oxygen vacancy (V_O) in the vicinity of the SiO$_2$/GaN(1-100) interface, site in the amorphous SiO$_2$ film, 1.4 Å off interface 2, CN = 2 (Si) by hybrid DFT (HSE06) (remark: one site in one model) => total spin moment in charge state +1 1 μB, shortest distance between Si atoms on opposite sides of the vacancy, charge state +1 4.05 Å, maximum Hirshfeld spin moment on a single atom (Si), charge state +1 0.64 μB
V_O near the SiO$_2$/4H-SiC(11-20) interface, site in the amorphous SiO$_2$ film, 0.6 Å off interface 1, CN = 2 (Si) by hybrid DFT (HSE06) (remark: one site in one model) => total spin moment in charge state +2 0.00 μB, shortest distance between Si atoms on opposite sides of the vacancy, charge state +2 3.73 Å
an O vacancy with added 2 F near the interface of amorphous SiO2 on amorphous InGaZnO4 (model 2), 5.7 Å into the amorphous SiO2 from interface 1 by hybrid DFT (HSE06) (remark: one site in one model) => total spin moment in charge state 0 0.00 μB
an O vacancy near the interface of amorphous ZrO2 on amorphous Al2O3, 0.9 Å into the amorphous Al2O3 from interface 1, at a site bonded to 2 Al + 1 Zr by hybrid DFT (HSE06) (remark: one site in one model) => total spin moment in charge state +2 0.00 μB, closest Al···Zr approach across the vacancy at charge state +2 4.57 Å
substitutional defect Co_W in an unsupported 2H-WSe$_2$ sheet one monolayer thick by hybrid DFT (HSE06) (remark: such sites, shapes and spins missed their lab check) => net spin polarization N_↑ − N_↓ in the -1 charge state 4 μB, Co–Se bond length to the nearest neighbor (q = -1) 2.53 Å, Bader charge of Co for the defect in charge state -1 0.80 e, net spin polarization N_↑ − N_↓ in the -2 charge state 5 μB, Co–Se bond length to the nearest neighbor (q = -2) 2.53 Å, Bader charge of Co for the defect in charge state -2 0.83 e
Mo substituting for Pt in free-standing monolayer 1T-PtSe$_2$ by hybrid DFT (HSE06) (remark: such sites, shapes and spins missed their lab check) => net spin polarization N_↑ − N_↓ in the +1 charge state 1 μB, Mo–Se bond length to the nearest neighbor (q = +1) 2.40 Å, Bader charge of Mo for the defect in charge state +1 1.31 e, net spin polarization N_↑ − N_↓ in the 0 charge state 2 μB, Mo–Se bond length to the nearest neighbor (q = 0) 2.49 Å, Bader charge of Mo for the defect in charge state 0 1.32 e
S vacancy (V_S) in an unsupported 1T-HfS$_2$ monolayer by hybrid DFT (HSE06) (remark: a carrier spreads over the cell; such sites, shapes and spins missed their lab check) => net spin polarization N_↑ − N_↓ in the +1 charge state 1 μB
Mo-site Ru paired with a neighbouring S vacancy in free-standing ML 2H-MoS$_2$ by hybrid DFT (HSE06) (remark: such sites, shapes and spins missed their lab check) => net spin polarization N_↑ − N_↓ in the +1 charge state 1 μB, Ru–S bond length to the nearest neighbor (q = +1) 2.32 Å, Bader charge of Ru for the defect in charge state +1 0.41 e, Ru–S bond length to the nearest neighbor (q = 0) 2.31 Å, Bader charge of Ru for the defect in charge state 0 0.42 e, net spin polarization N_↑ − N_↓ in the -1 charge state 1 μB
an adatom of N on free-standing monolayer 1T-SnS2 by hybrid DFT (HSE06) (remark: the same atoms are lower as another defect; the spin is unsure; such sites, shapes and spins missed their lab check) => net spin polarization N_↑ − N_↓ in the +1 charge state 0.0 μB
Cl on S's site with added H near the interface of amorphous HfO2 on monolayer MoS2, 1.3 Å inside the MoS$_2$ monolayer, measured from interface 1 by HSE06+D3(BJ) (remark: one site in one model) => total spin moment in charge state 0 2 μB, maximum Hirshfeld spin moment on a single atom (Mo), charge state 0 0.76 μB
O vacancy whose neighbors include 2 N in place of 2 O, near the interface of a-Al$_2$O$_3$ on a-InGaZnO$_4$, in the amorphous Al$_2$O$_3$, 0.6 Å away from interface 1 by hybrid DFT (HSE06) (remark: one site in one model) => total spin moment in charge state 0 0.00 μB
an O vacancy near the interface of amorphous Al2O3 on amorphous InGaZn4O7, 3.0 Å into the amorphous Al2O3 from interface 2, at a site bonded to 3 Al by hybrid DFT (HSE06) (remark: one site in one model) => total spin moment in charge state +1 1 μB, shortest distance between Al atoms on opposite sides of the vacancy, charge state +1 2.98 Å, maximum Hirshfeld spin moment on a single atom (Al), charge state +1 0.35 μB
interstitial S inside the layer in free-standing monolayer WS2 (2H) under 2% biaxial compression by hybrid DFT (HSE06) (remark: the same atoms are lower as another defect; the spin is unsure; such sites, shapes and spins missed their lab check) => net spin polarization N_↑ − N_↓ in the -1 charge state 3 μB
O-deficient site (V_O) with added N close to the a-HfO$_2$/a-InGa$_3$Zn$_2$O$_8$ interface, in the amorphous HfO$_2$, 5.8 Å away from interface 1 by hybrid DFT (HSE06) (remark: one site in one model) => total spin moment in charge state 0 1 μB, nearest-neighbor distance of the N atom, to Hf, charge state 0 2.115 Å, IAO atomic charge of N for the defect in charge state 0 -0.69 e, maximum Hirshfeld spin moment on a single atom (N), charge state 0 0.76 μB
N dangling bond (backed by two Si and one Ga) near the interface of Si$_3$N$_4$ on the polar faces of GaN, 1.1 Å from the Ga-face GaN (0001) interface (interface 1) into the amorphous Si$_3$N$_4$ by hybrid DFT (HSE06) (remark: one site in one model) => total spin moment in charge state +1 0.00 μB, nearest-neighbour distance of the N atom (N–N), q = +1 1.524 Å, IAO atomic charge of N for the defect in charge state +1 -0.63 e
S-vacancy defect in suspended monolayer GeS with the puckered, black-phosphorus-like structure by hybrid DFT (HSE06) (remark: such sites, shapes and spins missed their lab check) => net spin polarization N_↑ − N_↓ in the +2 charge state 0.0 μB, net spin polarization N_↑ − N_↓ in the +1 charge state 1 μB, net spin polarization N_↑ − N_↓ in the 0 charge state 0.0 μB, net spin polarization N_↑ − N_↓ in the -1 charge state 1 μB, net spin polarization N_↑ − N_↓ in the -2 charge state 0.0 μB